Calculations on the gas-phase dissociative ionization e⁻ + WO2(OH)(OtBu) → WO2(OtBu)⁺ + OH + 2 e⁻ with PBE0-D3(BJ)//ωB97X-D3(BJ) (remark: not checked against measurements) yield a 0 K thermochemical threshold energy of 13.43 eV. With r2SCAN on HSE06 geometries, we obtain for a complex of N incorporated on the O sublattice and a Zn-site vacancy in InGaZnO4 (indium gallium zinc oxide) [P2/m] (Ga and Zn ordered in rows, charge -2, spin 1/2, on the O site with 2 Ga and 2 Zn at a mean 2.03 Å, about Cs symmetry, nucleus: O with 1 Ga at 2.06 Å and 3 In at 2.18 to 2.20 Å, 2.79 Å from the atom with the most spin, mean of 2 alike) (remark: in a test radical the isotropic part was over 25% off the all-electron value) an isotropic ¹⁷O HFCC of -9.13 MHz and an anisotropic part b of the ¹⁷O hyperfine interaction (A∥ = a_iso + 2b) of -4.40 MHz. With transition-state theory on r2SCAN+rVV10, we obtain for a single Ir adatom at an Ag-substituted A-type step of Ir(111), with every second edge atom replaced by Ag (remark: this method missed its lab check on barriers; the adatom is metastable, as it's lower once it enters or rearranges the surface; the added element's arrangement is assumed) a step-edge diffusion hop rate per path along the lower side of the step at 25 °C of 3.9e-09 s⁻¹, a step-edge diffusion hop rate per path along the lower side of the step at 100 °C of 6.3e-05 s⁻¹, a step-edge diffusion hop rate per path along the lower side of the step at 250 °C of 3.9 s⁻¹ and a step-edge diffusion hop rate per path along the lower side of the step at 400 °C of 1800 s⁻¹. With DFT (r2SCAN), we obtain for an In atom (neighbours O at 2.03, 2.12, 2.14, 2.14, 2.48 and 2.52 Å; nearest metal Ga at 3.16 Å; 2.4 Å from the defect) at interstitial H (charge +1; as a hydroxyl; nearest metals Ga at 2.4 Å, In at 2.4 Å, Ga at 2.6 Å, Ga at 2.6 Å and In at 2.8 Å) in amorphous ternary oxide containing indium and gallium in a mole ratio of 2 to 1 (remark: not checked against measurements; a learned potential made the glass; includes a lasting rearrangement of the glass; without the cell's charged background, about 0.2 eV higher per unit of positive charge; with the core hole its sign may differ) an In 1s binding energy shift in the initial-state approximation, relative to the In mean in the pristine film of 0.27 eV and a ΔEB(In 1s, initial state) with respect to the same site in the defect-free cell of 0.53 eV. Calculations on the reaction Ti(CH3)Cl3* + H* → TiCl3* + CH4* on N/Ti-terminated TiN(100) with r2SCAN+rVV10//rev-vdW-DF2 (remark: this method puts whole depositions too far uphill) yield an energy change of the surface reaction, each species adsorbed on its own of 0.14 eV. With DFT (LDA), we obtain for polar orthorhombic (Pca21) ZrO2 with La on 6.25% of the cation sites and Nb on 6.25% of the cation sites ((001) film at +2% biaxial strain, one quasi-random Zr28La2Nb2O64 cell) (remark: not checked against measurements) a ⟨ε^S⟩, static relative permittivity of 29.5, an εzz^S (static, z along the film normal) of 30.4, an average ion-clamped dielectric constant ε∞ of 5.57, an εaa(0) at fixed strain, a being the long axis of 24.3, a b-axis static k value at fixed strain of 33.8 and a static dielectric constant along the polar c axis at fixed strain of 30.4. With rev-vdW-DF2, we obtain for CCHCHC(CH)CHC on Ru(0001) a q_Bader(ads) of -1.49 e, a ΔΦ_ads at an area of 1.02 nm² per adsorbate of -0.59 eV and an ω_max of the adsorbate (harmonic) of 3057 cm-1. Calculations on the gas-phase DEA reaction HfOBr2 + e⁻ → HfBr2⁻ + O with r2SCAN-D4//ωB97X-D3(BJ) (remark: not checked against measurements) yield a 0 K thermochemical threshold energy of 6.21 eV. Calculations on gas-phase formation of the bare Fe⁺ ion via e⁻ + Fe(OH) → Fe⁺ + OH + 2e⁻ with ωB97M-V//ωB97X-D3(BJ) (remark: not checked against measurements; a ground state's spin is unsure) yield a 0 K thermochemical threshold energy of 11.30 eV. With HSE06 on r2SCAN geometries, we obtain for a Ga atom (neighbours O at 1.84, 1.85 and 1.91 Å; nearest metal Ga at 2.96 Å; 1.61 Å from the defect) with the most spin in its sphere at an O vacancy (charge +1; the missing O was bonded to 1 Ga and 3 Zn; nearest metals Ga at 1.6 Å, Zn at 2.3 Å, Zn at 2.4 Å, Zn at 2.5 Å and Ga at 3.5 Å) in amorphous ternary oxide containing gallium and zinc in a mole ratio of 1 to 2 (remark: not checked against measurements; a learned potential made the glass; this method's Ga and In couplings were 30 to 70% too small in two measured radicals; the isotropic part lacks core polarization; this form is never the stable one in HSE06) an isotropic ⁶⁹Ga hyperfine interaction A_iso of 1882 MHz, a smallest-magnitude ⁶⁹Ga A-tensor principal value of 1808 MHz, a ⁶⁹Ga hyperfine tensor eigenvalue of second-largest magnitude of 1810 MHz and a ⁶⁹Ga HFC tensor principal value of greatest magnitude of 2028 MHz. Calculations on HfO2 in the polar orthorhombic Pca2_1 structure with La replacing 6.25% and Gd replacing 6.25% of the cations, charge-balanced by vacancies on 3.12% of the O sites (stress-free, one quasi-random Hf28La2Gd2O62 cell, single domain, axis 1 the long one and 3 along the polarization as counted from fluorite) with DFT (LDA) (remark: not checked against measurements) yield a piezoelectric tensor element e33 of -0.71 C/m², a piezoelectric tensor element e31 of 0.45 C/m², a piezoelectric tensor element e32 of -0.84 C/m², a piezoelectric tensor element e15 of 0.21 C/m² and a piezoelectric tensor element e24 of 0.98 C/m². Calculations on the gas-phase ion-pair formation e⁻ + Pd(allyl)H → Pd(allyl)⁺ + H⁻ + e⁻ with r2SCAN-D4//ωB97X-D3(BJ) (remark: not checked against measurements) yield a 0 K thermochemical threshold energy of 8.54 eV.